First-principles data

Q: What does r2SCAN give for the (001) surface of Ti2Sn (space group Cmcm) (4.4 Å film)?
A: The surface energy γ is 1.66 J/m2.

Task: estimate the r2SCAN result for V_C^{×} (next to 3 Ta and 3 Ti) in Ta3WTi2C6 (space group P-1, No. 2) (24-atom cell, from the pure elements).
Answer: E_f 1.02 eV

Task: estimate the vdW-DF-C09 result for Sn4Bi2P (space group R-3m, No. 166).
Answer: density of states within about 0.4 eV of the Fermi energy 0.424 states/eV per atom

Task: estimate the vdW-DF3-opt1 result for Br_I in a sheet of La2GeI2 (1 in 14).
Answer: theoretical largest eigenvalue gap in the neighborhood of the Fermi level 0.423 eV and theoretical gap between the highest occupied and lowest unoccupied levels 0.423 eV

Q: What does r2SCAN+SOC give for Al_Au in Nb3AuN (space group R-3m, No. 166) (1 in 7)?
A: The substitutional energy is 0.11 eV.

Task: estimate the PET-OMAD-S (machine-learned potential) result for In4Ga3BSb8 (space group P3m1, No. 156).
Answer: bulk modulus B 47 GPa

Task: estimate the HISS result for Zn4In4PO9 (space group Cm, No. 8) (close pair).
Answer: theoretical largest eigenvalue gap in the neighborhood of the Fermi level 1.397 eV and theoretical gap between the highest occupied and lowest unoccupied levels 1.397 eV

Q: What does PBEsol give for CaYPd4Al2(11-20) (space group P-6m2, No. 187) (8.6 Å film)?
A: The density of states within about 0.2 eV of the Fermi energy is 0.505 states/eV per atom.

Task: estimate the PBEsol result for Pb4GeTe5(11-20) (space group R-3m, No. 166) (6.7 Å film) (remark: doubtful).
Answer: work function Φ 4.43 eV

Q: What does PBEsol give for Heusler TiCu2In (space group Fm-3m, No. 225)?
A: The density of states within about 0.4 eV of the Fermi energy is 0.521 states/eV per atom.

Q: What does PBEsol give for V_Ga^{×} (next to 1 In and 3 Te) in a sheet of In3Ga3STe5 (60-atom cell)?
A: The theoretical largest eigenvalue gap in the neighborhood of the Fermi level is 0.775 eV and the theoretical gap between the highest occupied and lowest unoccupied levels is 0.068 eV.

Q: What does HSEsol give for Ag_Cu in MgLaCu2Si2 (space group C2/m, No. 12) (1 in 8)?
A: The density of states within about 0.4 eV of the Fermi energy is 0.295 states/eV per atom.

Q: What does r2SCAN give for a neutral Te vacancy (site 1 of 2) in Sc5Te2 (space group Cmcm) (28-atom cell)?
A: The average outward relaxation of the first-neighbor shell around the defect is -0.100 Å and the largest host-atom relaxation distance is 0.600 Å.

Q: What does r2SCAN give for Ba5AgZn4 (space group P4/mmm, No. 123)?
A: The E_form is -0.16 eV/atom.

Task: estimate the HSEsol result for V_Mo^{×} (next to 6 Mo and 2 W) in ordered W0.625Mo0.375 (space group Pmm2, No. 25) (32-atom cell).
Answer: density of states within about 0.4 eV of the Fermi energy 0.407 states/eV per atom

Q: What does r2SCAN give for the (100) surface of CdSn4Te5 (space group I4/m) (4.9 Å film)?
A: The theoretical energy gap is 0.00 eV.